compound, symmetry, system, method, remark, result
AuCu₃Sn₄, No. 10, pressure: 3 GPa, DFT (PBE), -, a-axis lattice constant 5.162 Å; unit cell dimension b 4.210 Å; cell length c 7.279 Å; density ρ 9.053 g/cc; average nearest-neighbor distance 2.632 Å; shortest center-to-vertex distance in the Sn coordination polyhedron 2.652 Å
inverse trirutile Cr₂WO₆, -, FM ordering, DFT (PBE), doubtful: it includes the strain energy of another functional's geometry, heat of formation -2.06 eV per atom
ordered Ge₀.₂Si₀.₈C, No. 160, -, optB88-vdW, -, mean atomic volume 11.2 A^3/atom
cubic HgF₂, -, -, CHGNet 0.3.0 (machine-learned potential), -, frequency of the highest optical mode at Γ in the computed cell 259.3 1/cm